First-principles data

compound & symmetry & system & theory & result \\
\hline
V4O9 & Pnma, orthorhombic & uniaxial strain ε = +1.5% along [010] & rev-vdW-DF2 & electronic density of states near the Fermi level (within about 0.4 eV) 0.279 states/eV per atom; near-EF spin polarization 51.01 %; maximum site-projected spin moment 1.048 Bohr magnetons \\
Ca3ScAu4 & P4/mmm, tetragonal & (001)-plane biaxial strain: -3% & DFT (PBEsol) & electronic density of states near the Fermi level (within about 0.2 eV) 0.677 states/eV per atom; mean in-plane stress σ∥ (positive = tensile) -2.827 GPa \\